Computed values

Compound  System  Theory  Remark  Result
gas-phase DEA reaction NbO2Cl + e⁻ → NbO2⁻ + Cl  -  r2SCAN-D4//ωB97X-D3(BJ)  not checked against measurements  0 K thermochemical threshold energy 3.06 eV
amorphous Ta2O5 network  reaction Ta-O + H2 → Ta-H + H-O of one molecule with one Ta-O bond, attack at Ta 5-fold coordinated by O, leaving O 2-fold coordinated by Ta with a 105° bond angle, one 1.98 Å bond chosen for low TS and product energies  r2SCAN on r2SCAN+rVV10 geometries  barely checked against measurements; a learned potential made the glass; other bonds change too; probably about 0.2 eV too low, to judge by coupled cluster on molecules; the search is unsure in glasses with a metal; reducing the cations instead may be far more favourable; the attacked bond doesn't fully break  transition-state energy relative to the gas-phase molecule and pristine glass 0.79 eV; ΔE‡ relative to the molecule's lowest minimum beside the bond 0.74 eV
a-InGaZnO (In:Ga:Zn = 5:1:6)  O atom (bonded to 1 In, 1 Ga and 2 Zn at 1.88 to 2.15 Å), defect-free quenched configuration #2  r2SCAN  such values missed their lab check; a learned potential made the glass  nuclear quadrupole coupling constant C_Q of ¹⁷O 1.77 MHz; EFG asymmetry parameter η 0.79
gaseous ZrH(NHMe)3  name: hydridotris(methylamido)zirconium  binary-encounter-Bethe (BEB) theory on Hartree-Fock orbitals with an ωB97M-V threshold  not checked against measurements; Hartree-Fock's electronic state may differ from DFT's  total ionisation cross section σ_ion for 10 eV electrons 0.260 Å²; total ionisation cross section σ_ion for 12 eV electrons 1.36 Å²; total ionisation cross section σ_ion for 15 eV electrons 3.34 Å²; total ionisation cross section σ_ion for 20 eV electrons 7.64 Å²; total ionisation cross section σ_ion for 30 eV electrons 13.9 Å²; total ionisation cross section σ_ion for 50 eV electrons 19.1 Å²